r2SCAN on HSE06 geometries predicts that S on O's site in alpha-Al2O3 (R-3c) (charge +1, spin 1/2, about C2 symmetry, nucleus: O with 4 Al at 1.87 to 2.07 Å, 2.69 Å from the atom with the most spin, mean of 2 alike) (remark: this charge is never the stable one; in a test radical the isotropic part was over 25% off the all-electron value) has an isotropic ¹⁷O HFCC of -28.5 MHz and an anisotropic ¹⁷O hyperfine coupling constant b (A∥ = a + 2b) of -14.7 MHz.